Computed values

[r2SCAN] Co2MnSi0.5Sn0.5 (Fm-3m, no. 225), random substitutional alloy: average magnitude of the local Co spin moment (atomic spheres) = 1.05 μB, average magnitude of the local Mn spin moment (atomic spheres) = 3.19 μB, average magnitude of the local Si spin moment (atomic spheres) = 0.07 μB, average magnitude of the local Sn spin moment (atomic spheres) = 0.05 μB
[r2SCAN] Cu2Mg0.75Mn0.25SiSe4 (Pmn21, no. 31), random substitutional alloy: average magnitude of the local Mn spin moment (atomic spheres) = 4.28 μB
[r2SCAN+rVV10] As1.75Ni0.25Se3 (P21/c), random alloy: average magnitude of the local Ni spin moment (atomic spheres) = 0.78 μB
[r2SCAN+U] Ni1.25Mg0.75GeO4 (Fd-3m), random alloy: average magnitude of the local Ni spin moment (atomic spheres) = 1.70 μB
[r2SCAN] Sr0.7Ca1.3CuO3 (Immm, no. 71), random substitutional alloy: average magnitude of the local Cu spin moment (atomic spheres) = 0.47 μB
[r2SCAN] Ta0.5Cr0.5 (Im-3m, no. 229), random substitutional alloy: average magnitude of the local Ta spin moment (atomic spheres) = 0.18 μB, average magnitude of the local Cr spin moment (atomic spheres) = 2.11 μB
[r2SCAN+rVV10] Cd0.875Fe0.125Se (P63mc, no. 186), random substitutional alloy: average magnitude of the local Fe spin moment (atomic spheres) = 3.37 μB
[r2SCAN+U] MgTi1.5Cr0.5O4 (P1, no. 1), random substitutional alloy: average magnitude of the local Ti spin moment (atomic spheres) = 0.66 μB, average magnitude of the local Cr spin moment (atomic spheres) = 2.41 μB
[r2SCAN] Co1.5Fe0.5B (I4/mcm, no. 140), random substitutional alloy: average magnitude of the local Co spin moment (atomic spheres) = 1.43 μB, average magnitude of the local Fe spin moment (atomic spheres) = 2.57 μB, average magnitude of the local B spin moment (atomic spheres) = 0.09 μB
[r2SCAN] Sc0.75Mn0.25Se (Fm-3m), random alloy: average magnitude of the local Mn spin moment (atomic spheres) = 4.27 μB
[r2SCAN] RhAl0.5Mn0.5 (Pm-3m, no. 221), random substitutional alloy: average magnitude of the local Rh spin moment (atomic spheres) = 0.09 μB, average magnitude of the local Mn spin moment (atomic spheres) = 3.91 μB
[r2SCAN+U] CaV0.5Al1.5O4 (Pnma, no. 62), random substitutional alloy: average magnitude of the local V spin moment (atomic spheres) = 1.51 μB
[r2SCAN] Fe0.25La0.75Pd3 (Pm-3m), random alloy: average magnitude of the local Fe spin moment (atomic spheres) = 3.69 μB, average magnitude of the local Pd spin moment (atomic spheres) = 0.06 μB
[r2SCAN] Co2Mn0.5Ta0.5Al (Fm-3m, no. 225), random substitutional alloy: average magnitude of the local Co spin moment (atomic spheres) = 0.93 μB, average magnitude of the local Mn spin moment (atomic spheres) = 3.23 μB, average magnitude of the local Ta spin moment (atomic spheres) = 0.18 μB, average magnitude of the local Al spin moment (atomic spheres) = 0.06 μB
[r2SCAN] Mn0.5In0.5Pd3 (I4/mmm, no. 139), random substitutional alloy: average magnitude of the local Mn spin moment (atomic spheres) = 4.23 μB
[r2SCAN] Cr0.5Zr0.5N (Fm-3m, no. 225), random substitutional alloy: average magnitude of the local Cr spin moment (atomic spheres) = 2.43 μB
[r2SCAN+U] Sr2V0.25Ru0.75O4 (I4/mmm, no. 139), random substitutional alloy (remark: One of its two starts of the spins gave no result, and may have been far lower, so its energies are only upper limits): average magnitude of the local Ru spin moment (atomic spheres) = 0.90 μB, average magnitude of the local V spin moment (atomic spheres) = 0.85 μB, average magnitude of the local O spin moment (atomic spheres) = 0.05 μB
[r2SCAN+U] GdTi0.625Ga0.375O3 (Pnma, no. 62), random substitutional alloy: average magnitude of the local Gd spin moment (atomic spheres) = 6.84 μB, average magnitude of the local Ti spin moment (atomic spheres) = 0.66 μB
[r2SCAN+rVV10] Ge0.867Cr0.133Te (R3m, no. 160), random substitutional alloy: average magnitude of the local Cr spin moment (atomic spheres) = 3.77 μB
[r2SCAN+U] V0.25Cr0.75O2 (Pmma), random alloy (remark: The cell didn't keep the structure that is given, since the atoms of one kind of site moved 0.10 Å together, so its values are those of a distorted form): average magnitude of the local Cr spin moment (atomic spheres) = 2.04 μB, average magnitude of the local V spin moment (atomic spheres) = 0.31 μB, average magnitude of the local O spin moment (atomic spheres) = 0.11 μB
[r2SCAN] Ti5SeTe3 (I4/m, no. 87), random substitutional alloy: average magnitude of the local Ti spin moment (atomic spheres) = 0.96 μB
[r2SCAN+rVV10] Nb0.75Ta0.25S2 (P63/mmc, no. 194), random substitutional alloy: average magnitude of the local Nb spin moment (atomic spheres) = 0.28 μB, average magnitude of the local Ta spin moment (atomic spheres) = 0.19 μB
[r2SCAN+rVV10] Cd0.875Rh0.125Se (P63mc), random alloy: average magnitude of the local Rh spin moment (atomic spheres) = 0.86 μB
[r2SCAN+U] Ni0.75Mg0.25WO4 (P2/c, no. 13), random substitutional alloy: average magnitude of the local Ni spin moment (atomic spheres) = 1.71 μB
[r2SCAN+U] YV0.75Mn0.25O3 (Pnma, no. 62), random substitutional alloy: average magnitude of the local V spin moment (atomic spheres) = 1.40 μB, average magnitude of the local Mn spin moment (atomic spheres) = 3.75 μB
[r2SCAN+U] Ni0.875Mg0.125O (Fm-3m), random alloy: average magnitude of the local Ni spin moment (atomic spheres) = 1.66 μB
[r2SCAN+rVV10] Si0.75Cr0.25Se2 (P21/c, no. 14), random substitutional alloy: average magnitude of the local Cr spin moment (atomic spheres) = 2.23 μB
[r2SCAN] SrGdYO4 (Pnma, no. 62), random substitutional alloy: average magnitude of the local Gd spin moment (atomic spheres) = 6.84 μB
[r2SCAN+rVV10] W0.875Cr0.125Te2 (P63/mmc, no. 194), random substitutional alloy: average magnitude of the local Cr spin moment (atomic spheres) = 2.46 μB, average magnitude of the local W spin moment (atomic spheres) = 0.10 μB
[r2SCAN] Si0.633Tc0.367C (F-43m, no. 216), random substitutional alloy: average magnitude of the local Tc spin moment (atomic spheres) = 0.20 μB
[r2SCAN] Co0.75Mn0.25Si (P213, no. 198), random substitutional alloy: average magnitude of the local Co spin moment (atomic spheres) = 0.46 μB, average magnitude of the local Mn spin moment (atomic spheres) = 1.18 μB
[r2SCAN+U] GdTi0.5Mn0.5O3 (Pnma, no. 62), random substitutional alloy: average magnitude of the local Gd spin moment (atomic spheres) = 6.83 μB, average magnitude of the local Mn spin moment (atomic spheres) = 4.10 μB, average magnitude of the local Ti spin moment (atomic spheres) = 0.06 μB